Calculations on Sn migration by the vacancy mechanism in zinc-blende GaAs [F-43m] (path: the lowest for long-range travel, on Ga's site, paired with a vacancy of Ga, charge -2) with DFT-PBEsol (remark: a rival form or path lies close; the same calculation in r2SCAN missed its lab check) yield a pressure derivative of the migration barrier, dE_m/dP of 2.6 Å³, a dE_m/dε for in-plane biaxial strain, (001) plane (ε > 0 in tension, min. over orientations) of -59 meV/%, a strain derivative of the migration barrier for biaxial strain in the (001) plane (tensile positive), maximum over orientations of 63 meV/%, a lowest (signed) strain coefficient of the migration energy among orientations, under uniaxial tension along [110] of -29 meV/% and a maximum strain derivative of the migration barrier over orientations, uniaxial stress along [110] (tensile strain positive) of 48 meV/%.

Calculations on H_i migration in Te1 Zn1 (path: the lowest for long-range travel, charge +1) with DFT-PBEsol (remark: a rival form or path lies close; not checked against measurements) yield a pressure derivative of the migration barrier, dE_m/dP of -7.1 Å³, a dE_m/dε for in-plane biaxial strain, (001) plane (ε > 0 in tension, min. over orientations) of 8 meV/%, a strain derivative of the migration barrier for biaxial strain in the (001) plane (tensile positive), maximum over orientations of 43 meV/%, a lowest (signed) strain coefficient of the migration energy among orientations, under uniaxial tension along [110] of 4 meV/% and a maximum strain derivative of the migration barrier over orientations, uniaxial stress along [110] (tensile strain positive) of 41 meV/%.

With DFT-PBEsol, we obtain for Cr_i migration in zinc blende Si0.5Ge0.5 (an ordered alloy, path: the lowest for long-range travel, charge +1) (remark: a rival form or path lies close; not checked against measurements) a pressure derivative of the migration barrier, dE_m/dP of 5.9 Å³, a rate of change of the diffusion barrier with equibiaxial tensile strain in the (001) plane of -37 meV/%, a lowest (signed) strain coefficient of the migration energy among orientations, under uniaxial tension along [110] of -26 meV/% and a maximum strain derivative of the migration barrier over orientations, uniaxial stress along [110] (tensile strain positive) of -10 meV/%.

With DFT-r2SCAN, we obtain for Pd_i migration in beta-Ga2O3 (path: the lowest for long-range travel along one line, charge +2) (remark: a rival form or path lies close; not checked against measurements) a pressure derivative of the migration barrier, dE_m/dP of 2.9 Å³, a rate of change of the diffusion barrier with equibiaxial tensile strain in the (001) plane of -118 meV/% and a strain derivative of the migration barrier for uniaxial stress along [100] (tensile strain positive) of -60 meV/%.

Calculations on Cu migration by the vacancy mechanism in Al [Fm-3m] (path: the lowest for long-range travel, on Al's site, paired with a vacancy of Al) with DFT-r2SCAN (remark: a rival form or path lies close; the same calculation in PBEsol missed its lab check) yield a pressure derivative of the migration barrier, dE_m/dP of 4.6 Å³, a dE_m/dε for in-plane biaxial strain, (111) plane (ε > 0 in tension, min. over orientations) of -52 meV/%, a strain derivative of the migration barrier for biaxial strain in the (111) plane (tensile positive), maximum over orientations of -10 meV/%, a lowest (signed) strain coefficient of the migration energy among orientations, under uniaxial tension along [100] of -39 meV/% and a maximum strain derivative of the migration barrier over orientations, uniaxial stress along [100] (tensile strain positive) of 6 meV/%.

With DFT-r2SCAN, we obtain for diffusion of Ti-site Ag via Ti vacancies in C54-TiSi2 (path: the lowest for long-range travel along one line) (remark: a rival form or path lies close; not checked against measurements) a pressure derivative of the migration barrier, dE_m/dP of 8.6 Å³, a rate of change of the diffusion barrier with equibiaxial tensile strain in the (001) plane of -130 meV/% and a strain derivative of the migration barrier for uniaxial stress along [100] (tensile strain positive) of -79 meV/%.

Calculations on B_i migration in monoclinic HfO2 (path: the lowest for long-range travel along one line, charge +3) with DFT-HSE06 (remark: a rival form or path lies close; not checked against measurements) yield a pressure derivative of the migration barrier, dE_m/dP of -5.4 Å³, a rate of change of the diffusion barrier with equibiaxial tensile strain in the (001) plane of -107 meV/% and a strain derivative of the migration barrier for uniaxial stress along [100] (tensile strain positive) of 39 meV/%.

Calculations on Rh vacancy migration in Rh (path: a nearest-neighbour hop) with DFT-PBEsol (remark: this method missed its lab check) yield a pressure derivative of the migration barrier, dE_m/dP of 2.8 Å³, a dE_m/dε for in-plane biaxial strain, (111) plane (ε > 0 in tension, min. over orientations) of -89 meV/%, a strain derivative of the migration barrier for biaxial strain in the (111) plane (tensile positive), maximum over orientations of -64 meV/%, a lowest (signed) strain coefficient of the migration energy among orientations, under uniaxial tension along [100] of -137 meV/% and a maximum strain derivative of the migration barrier over orientations, uniaxial stress along [100] (tensile strain positive) of 38 meV/%.